| compound | case | functional | remark | result |
|---|---|---|---|---|
| α-cristobalite SiO2(101) surface with 4.9 single silanol groups per nm² | band of the Si-O stretch of OH bonded to Si (mixed with the motion of the slab's own bonds; bend of OH bonded to Si; the higher in wavenumber of 2 such; one mode per cell) at the reacting site after the step O-H* + HfCl4 → O-HfCl3* + HCl, 1.6 nm² cell | DFT-PBEsol | the product may have lower forms | mean length of the stretching bonds 1.628 Å |
| H-covered Si(001)-2×1 | band of the Si-H stretch of SiH bonded to three Si (one mode per cell) at the reacting site before the step BH3(g) + H* → BH2* + H2(g) (at a surface Ge atom next to Si), 2.4 nm² cell | r2SCAN+rVV10 | - | mean length of the stretching bonds 1.492 Å; Cartesian force constant between the bond's two atoms (along the bond) 16.1 eV/Å² |
| β-phase Si3N4 (0001) surface with areal densities of 6.0 NH2/nm² and 6.0 NH/nm² | band of the antisymmetric N-H stretch of hydrogen-bonded NH2 bonded to Si (one mode per cell) at the reacting site after the step N-H* + Hf(NEtMe)4 → N-Hf(NEtMe)3* + HNEtMe, 1.5 nm² cell | rev-vdW-DF2 | the product may have lower forms | mean length of the stretching bonds 1.020 Å |